ScAg$_{5}$As (No. 123), keeping the ScPd$_{5}$As lattice by r2SCAN meta-GGA → bulk modulus 205 GPa
Ga$_{5}$ScN$_{6}$ (No. 25) by r2SCAN meta-GGA → bulk modulus 179 GPa
MgB2GeO6 (R-3) by DFT (PBEsol) → bulk modulus 162 GPa
RuCo5 (P-62m) by MACE-MPA-0 (machine-learned potential) → bulk modulus 206 GPa
Sc$_{2}$SeTe$_{2}$ (No. 166) by rVV10 → bulk modulus 34 GPa
cubic CdSe (No. 216) by r2SCAN meta-GGA → bulk modulus 52 GPa [observed: CdSe (P63mc): bulk modulus 54 GPa (polycrystal, 298 K)]
ScPb2VO6 (P4/mmm) by PET-OMat-S (machine-learned potential) → bulk modulus 144 GPa
CoNi$_{5}$ (No. 65) by EAM (force field) → bulk modulus 180 GPa
LiTiPt$_{2}$ (No. 123) by DFT (PBEsol) (remark: doubtful) → bulk modulus 165 GPa
Be$_{2}$Mg$_{3}$SSe$_{4}$ (No. 119) by r2SCAN meta-GGA → bulk modulus 63 GPa
Li$_{2}$ZnSiO$_{4}$ (No. 12) by MACE-MPA-0 (machine-learned potential) → bulk modulus 85 GPa
Sr$_{2}$NiAg (No. 194) by MACE-MPA-0 (machine-learned potential) → bulk modulus 22 GPa